DFT results

KIn5I6 in C2/m, No. 12 was studied in r2SCAN+rVV10, where its V/N equals 41.3 Å3/atom. LaRuC2 in Amm2, No. 38 was studied in r²SCAN, where its single-crystal elastic constant C11 equals 192 GPa, its single-crystal elastic constant C12 equals 63.6 GPa, its single-crystal elastic constant C13 equals 97.5 GPa, its single-crystal elastic constant C22 equals 355 GPa, its single-crystal elastic constant C23 equals 168 GPa and its single-crystal elastic constant C33 equals 274 GPa. Ba2CuMgV2F14 in C2/c, No. 15 was studied in r2SCAN+U, where its theoretical smallest direct band-gap energy E_g,dir equals 1.00 eV. Within r²SCAN, Ca2Rh4InSb3 in P-4m2, No. 115 is found to have a plasma energy of 3.54 eV, a root-mean-square Fermi velocity of 4.36 ×10⁵ m/s, a product of electrical resistivity ρ and carrier mean free path λ of 18.1 ×10⁻¹⁶ Ω m², a minimum plasma energy ħω_p of 2.98 eV, a maximum plasma energy ħω_p of 3.78 eV and a ρλ product along the best axis of 15.6 ×10⁻¹⁶ Ω m². ReTe2Cl12 in P-1, No. 2 was studied in r2SCAN+rVV10 shifted to the HSE06 gap, where its theoretical E_onset − E_g equals 0.10 eV, its direct absorption onset at α = 10 μm⁻¹ equals 3.65 eV, its optical absorption coefficient for vertical transitions at a wavelength of 589 nm equals 0.00 per μm and its η_max of an ideal 0.5 μm thick solar cell (direct transitions only) equals 8.0 %. Within r²SCAN, ScNi5In7 in Imm2, No. 44 is found to have an E_form of -0.18 eV atom⁻¹. Within HSE06, CsPb2BiBr8 in P2/m, No. 10 is found to have a theoretical smallest direct band-gap energy E_g,dir of 3.15 eV, a theoretical band gap with SOC of 2.07 eV and a theoretical minimum vertical band gap in the presence of SOC of 2.32 eV. Ca2Ag6Ga3 in P-62m was studied in r²SCAN, where its E_form equals -0.21 eV atom⁻¹. NaIn2WF8 in C2/m, No. 12 was studied in r2SCAN+U, where its E_form equals -2.50 eV atom⁻¹. Co3PtAl4 in P4/mmm, No. 123 was studied in r²SCAN, where its energy width ΔE of the hyperbolic window equals 0.00 eV and its mean interband ε″ (800–2500 nm) equals 20. MnSb2H4F16 in P-1 was studied in HSE06, where its theoretical E_g equals 4.72 eV. SmDy3S6 in P21/m, No. 11 was studied in r²SCAN, where its E_form equals -2.42 eV atom⁻¹. Within r2SCAN+U, Li2WF6 in P42/mnm, No. 136 is found to have an onset of opposite-spin states below the top of the valence band of 3.57 eV and an E_CBM(opposite spin) − E_CBM of 0.98 eV. Within r2SCAN+U, Sr3Ce(CO3)3(PO4) in R3m, No. 160 is found to have a total magnetic moment per atom of 0.05 Bohr magnetons per atom. Within r²SCAN, Zr3Mn2Al in P4/mmm, No. 123 is found to have an absolute value of the nuclear quadrupole coupling constant of aluminum of 7.42 MHz and a highest pure quadrupole resonance frequency of aluminum of 2.23 MHz. Within r2SCAN+rVV10, Rb2NaInCl6 in Fm-3m, No. 225 is found to have an electron effective mass m* of 0.47 mₑ. Within r²SCAN, MnNiAs in P-62m is found to have an absolute value of the nuclear quadrupole coupling constant of nickel of 5.57 MHz and a highest pure quadrupole resonance frequency of nickel of 2.79 MHz. La3IrIn3Si2 in P-62m, No. 189 was studied in r²SCAN, where its mean Bader atomic volume of lanthanum equals 23.0 Å^3, its mean Bader atomic volume of iridium equals 26.4 Å^3, its mean Bader atomic volume of indium equals 22.3 Å^3 and its mean Bader atomic volume of silicon equals 27.7 Å^3. AcCuUS5 in C2/c, No. 15 was studied in r2SCAN+rVV10, where its electric field gradient V_zz at Cu equals 0.70 ×10²¹ V/m², its EFG asymmetry parameter η at the Cu site equals 0.41, its absolute value of the nuclear quadrupole coupling constant of copper equals 3.73 MHz, its highest pure quadrupole resonance frequency of copper equals 1.91 MHz, its electric field gradient V_zz at Ac equals 37.9 ×10²¹ V/m² and its EFG asymmetry parameter η at the Ac site equals 0.28. Within r²SCAN, Ta4NiGa in I422 is found to have a reflectivity for light of wavelength 450 nm of 50 %, a reflectivity for light of wavelength 550 nm of 50 %, a reflectivity for light of wavelength 633 nm of 53 % and a reflectivity for light of wavelength 650 nm of 54 %. Within r²SCAN, CoIr3 in P-6m2, No. 187 is found to have a Co spin moment magnitude (with SOC) of 2.12 μB. Within r²SCAN, SrAgTe2S4 in I-42m, No. 121 is found to have a V/N of 24.3 Å3/atom. La6IrSn2 in P-62m, No. 189 was studied in r²SCAN, where its tin 5s occupation number per atom equals 1.4, its E_F-referenced center of mass of the occupied Sn 5s partial DOS equals -6.95 eV, its tin 5p occupation number per atom equals 2.9 and its E_F-referenced center of mass of the occupied Sn 5p partial DOS equals -1.60 eV. YPt2B2 in C2/c was studied in r²SCAN, where its electric field gradient V_zz at Y equals 7.33 ×10²¹ V/m², its EFG asymmetry parameter η at the Y site equals 0.30, its electric field gradient V_zz at B equals 0.99 ×10²¹ V/m², its EFG asymmetry parameter η at the B site equals 0.50, its absolute value of the nuclear quadrupole coupling constant of boron equals 0.971 MHz and its highest pure quadrupole resonance frequency of boron equals 0.505 MHz. Within r²SCAN, Sr6Pd3Ag in P21/m, No. 11 is found to have an electronic DOS at the Fermi energy of 0.47 per eV per atom. Y3RhPt2 in Cmmm was studied in r²SCAN, where its DOS(E_F) (with SOC) equals 0.50 per eV per atom and its cohesive energy with SOC equals 5.75 eV atom⁻¹. Within r²SCAN, Ta2Ga3 in C2/m, No. 12 is found to have a plasma energy of 4.27 eV, a root-mean-square Fermi velocity of 5.52 ×10⁵ m/s, a product of electrical resistivity ρ and carrier mean free path λ of 15.8 ×10⁻¹⁶ Ω m², a minimum plasma energy ħω_p of 3.44 eV, a maximum plasma energy ħω_p of 4.77 eV and a ρλ product along the best axis of 12.7 ×10⁻¹⁶ Ω m². Ta2Fe6B in I4/mmm was studied in r²SCAN, where its mean Bader atomic volume of tantalum equals 13.8 Å^3, its mean Bader atomic volume of iron equals 11.9 Å^3 and its mean Bader atomic volume of boron equals 8.0 Å^3. Hf2Cr4Ge5 in Ibam, No. 72 was studied in r²SCAN, where its Hf 5d projected DOS at the Fermi level (states/eV per Hf atom) equals 0.61, its Cr 3d projected DOS at the Fermi level (states/eV per Cr atom) equals 0.88, its Ge 4s projected DOS at the Fermi level (states/eV per Ge atom) equals 0.034 and its Ge 4p projected DOS at the Fermi level (states/eV per Ge atom) equals 0.19. Within r²SCAN, CaYAuSi3 in Fmmm, No. 69 is found to have an imaginary part of the interband dielectric function at 0.5 eV of 19, an imaginary part of the interband dielectric function at 0.75 eV of 16, an imaginary part of the interband dielectric function at 1 eV of 11, an imaginary part of the interband dielectric function at 1.25 eV of 8.4, an imaginary part of the interband dielectric function at 1.5 eV of 11 and an imaginary part of the interband dielectric function at 2 eV of 15. Mg5Hf3 in P4/mmm, No. 123 was studied in r²SCAN, where its V/N equals 22.4 Å3/atom. Li4RhPdCd2 in P-4m2, No. 115 was studied in r²SCAN, where its optical absorption per unit volume of a small spherical particle in water between 400 and 700 nm equals 24 μm²/μm³ and its optical absorption per unit volume of a small spherical particle in water between 700 and 1350 nm equals 4.5 μm²/μm³.